[HSE06 hybrid DFT] tetragonal Pd8Zn2Se [P4/mmm], neutral palladium-on-selenium antisite defect, cell size N_atoms = 44: D(E) averaged from about 0.4 eV below to about 0.4 eV above EF = 0.578 states/eV per atom
[r²SCAN+rVV10] Ti4CoAl3 [Cm], (010) surface, 4.5 Å film (remark: doubtful: it includes the strain energy of another functional's geometry): surface energy σ = 1.96 J/m2